Computed values

| Crystal | Symmetry | Functional | Formation energy [eV/atom] | expt. |
|---|---|---|---|---|
| KO<sub>2</sub>Sn | P-1 | r²SCAN | -1.71 | - |
| YSc5N6 | C2/m | r²SCAN | -2.10 | - |
| CrO<sub>6</sub>ScTe | P321 | HSE06 | -2.17 | - |
| Re<sub>3</sub>Ti | P6<sub>3</sub>/mmc | r²SCAN | 0.05 | - |
| LiSr4B3N6 | Im-3m | r²SCAN | -1.28 | - |
| As<sub>2</sub>BK<sub>3</sub> | C2/c | r²SCAN | -0.51 | - |
| Rb2NaInF6 | Fm-3m | r²SCAN | -3.02 | - |
| Au<sub>3</sub>Ga<sub>4</sub>Sr | P4/mmm | r²SCAN | -0.48 | - |
| RuSe2 | Pa-3 | r²SCAN | -0.52 | formation enthalpy = -38.6 kcal/mol (298 K) |
| defect chalcopyrite ZnGa2Te4 | I-4 | r²SCAN+rVV10 | -0.45 | - |
| cubic perovskite CuLaO<sub>3</sub> | - | r²SCAN+U | -2.25 | - |
| rock-salt hafnium monocarbide | Fm-3m | r²SCAN | -1.09 | formation enthalpy = -227 kJ/mol (298 K, combustion calorimetry) |
| Ba<sub>3</sub>Rh | Immm | r²SCAN | -0.20 | - |
| La<sub>2</sub>O<sub>6</sub>PdZn | P2<sub>1</sub>/c | r²SCAN | -2.42 | - |
| CSTi<sub>2</sub> MAX phase | - | r²SCAN | -1.43 | - |
| Ba<sub>2</sub>Ir<sub>3</sub>O<sub>8</sub> | P-1 | r²SCAN | -1.57 | - |